Computed values

CdNa$_2$I$_4$ [Cmmm, No. 65] was studied in MACE-MPA-0 (machine-learned potential), where its incompressibility equals 10 GPa.
Zn$_6$Ir [Fm$\bar{3}$m, No. 225] was studied in PET-MAD-S 1.6 (machine-learned potential), where its G$_H$ equals 56.06 GPa, its E$_{Hill}$ equals 145.3 GPa, its elastic constant C$_{11}$ equals 164.7 GPa, its elastic constant C$_{12}$ equals 95.65 GPa, its elastic constant C$_{44}$ equals 77.61 GPa and its Hill-averaged Poisson ratio equals 0.296.
GaCo$_3$Mg$_2$ [R$\bar{3}$m, No. 166] (biaxially strained by +1% in the (0001) plane) was studied in SevenNet-l3i5 (machine-learned potential), where its energy relative to the unstrained structure equals 1.484 meV atom⁻¹ and its mean in-plane stress (negative in compression) equals 1.673 GPa.
Within r2SCAN meta-GGA, Tl$_2$CuAgS$_4$ [I$\bar{4}$, No. 82] is found to have an average volume per atom of 23.9 Å³ per atom.
Within DSH, BiCdSrF [P4/nmm, No. 129] (-2% strain applied along the [110] axis) is found to have a calculated E$_g$ of 1.04 eV.
Mo$_2$ScB$_6$ [P6/mmm, No. 191] was studied in r2SCAN meta-GGA, where its DOS within ~0.2 eV of E$_F$ equals 0.423 states/eV per atom.
Within HSE06 hybrid DFT, BiAlO$_3$ [C2/m, No. 12] (under biaxial strain of +2% in the (001) plane, other dimensions fixed) is found to have a calculated smallest valence-to-conduction band gap at the same k-point of 4.442 eV, an energy relative to the unstrained structure of 7.371 meV atom⁻¹ and a mean in-plane stress (negative in compression) of 4.617 GPa.
Within r2SCAN+D4, LiK$_3$Rb$_2$O$_2$Te [Pmm2, No. 25] (remark: doubtful) is found to have a directionally averaged hole effective mass (harmonic mean) of 2.585 m_0.
Within PET-OMat-S (machine-learned potential), Mg$_4$S$_2$SeTe [C2/m, No. 12] is found to have an incompressibility of 59 GPa.
NbSi$_5$C$_6$ [P3m1, No. 156] was studied in r2SCAN meta-GGA, where its average volume per atom equals 11.0 Å³ per atom.
K2HgSe [Fm-3m] was studied in vdW-DF, where its G$_H$ equals 11.19 GPa, its E$_{Hill}$ equals 29.35 GPa, its elastic constant C$_{11}$ equals 36.19 GPa, its elastic constant C$_{12}$ equals 20.79 GPa and its elastic constant C$_{44}$ equals 14.38 GPa.
Within DFT (PBEsol), V5Ni [Cmmm] (at 6 GPa) is found to have a DOS within ~0.2 eV of E$_F$ of 1.168 states/eV per atom.
Within r2SCAN meta-GGA, AuNiPd$_4$ [P4/mmm, No. 123] is found to have an aggregate shear-wave velocity V$_S$ of 2.037 km s⁻¹ and a Debye temperature from elastic constants of 279.0 K.
Within DFT (PBEsol), Si5C3 [Amm2] (at 12 GPa) is found to have a DOS within ~0.2 eV of E$_F$ of 0.276 states/eV per atom.
In$_3$AlS$_8$ [Cm, No. 8] was studied in optPBE-vdW, where its effective mass of electrons equals 0.24 m_0.
Zr$_3$Si [I4/mmm, No. 139] was studied in N12, where its average volume per atom equals 19.6 Å³ per atom.
Experimentally, Cu3Sn (phase not stated) has a density of 8.9 g/cm³ (298 K). Within r2SCAN meta-GGA, Cu3Sn [Immm] is found to have a cell parameter a of 3.854 Å, a b-axis length of 3.860 Å, a lattice parameter c of 7.532 Å, a ρ of 9.169 g cm⁻³, a mean NN distance of 2.694 Å and an average distance d$_{avg}$ from Sn to the 12 nearest atoms of 2.706 Å.
Within DFT (PBEsol), In$_2$CaO$_4$ [Cmcm, No. 63] is found to have a Debye temperature from elastic constants of 462.3 K.
Ti6HfNb2In3 [Cmmm] was studied in DFT (PBEsol), where its average volume per atom equals 18.1 Å³ per atom.
In$_2$CuAuS$_4$ [I$\bar{4}$, No. 82] was studied in PET-OMAD-S (machine-learned potential), where its lowest zone-centre optic mode frequency (negative when imaginary) equals -32.50 1/cm.
MgGeSb2 [I-42d] (at 1.5 GPa) was studied in MACE-MPA-0 (machine-learned potential), where its lowest zone-centre optic mode frequency (negative when imaginary) equals 36.53 1/cm.
LaPd3Au2 [P6/mmm] was studied in MS-B86bl, where its E$_f$ equals -0.65 eV/atom.
YCu3Sb2 [P-3m1] was studied in revTPSS, where its DOS within ~0.2 eV of E$_F$ equals 0.124 states/eV per atom.
trigonal BaSi2 [P-3m1] (+1.5% biaxial strain in the (10-10) plane, other dimensions held) was studied in HSE06 hybrid DFT, where its lowest zone-centre optic mode frequency (negative when imaginary) equals 130.7 1/cm.